Simulation summary

- reaction Rh(EtCp)(chd)* + O* → Rh(chd)* + cyclo[C(CH2CH3)(O)CHCHCHCH]* on Rh(111) precovered with 7.6 O per nm², 1.57 nm² cell, chd: 1,3-cyclohexadiene: harmonic transition-state theory on RPBE//rev-vdW-DF2 (remark: the layer rearranges into a lower form than its reference; includes a transfer of charge that depends on the cell, and is probably overstated; the layer has a lower arrangement that the search missed; the layer rearranges into a higher form than its reference, and a lower one may exist; the search may have missed a lower arrangement of the layer; the path may rise further; only an estimate, as no saddle converged; may be too fast, as any rise to the separated fragments isn't counted) log10 of the forward rate constant in s⁻¹ (200 °C, per site at unit coverages) -23.5, log10 of the forward rate constant in s⁻¹ (300 °C, per site at unit coverages) -17.3, log10 of the forward rate constant in s⁻¹ (400 °C, per site at unit coverages) -12.9
- N$_{2}$O* dissociation to N$_{2}$* + O* on CH$_{2}$CHCH$_{2}$/Ru(0001) with 2.9 CH$_{2}$CHCH$_{2}$ species/nm², 1.02 nm² cell: harmonic transition-state theory on optB88-vdW//rev-vdW-DF2 (remark: the same calculation in rev-vdW-DF2 missed its lab check on clean surfaces' barriers) log10 of the forward rate constant in s⁻¹ (200 °C) 12.2, log10 of the forward rate constant in s⁻¹ (300 °C) 12.4, log10 of the forward rate constant in s⁻¹ (400 °C) 12.6, log10 of the backward rate constant in s⁻¹ (300 °C, per site at unit coverages) -12.5, log10 of the reaction probability per collision from the gas (300 °C, if the layer doesn't block it) 0.0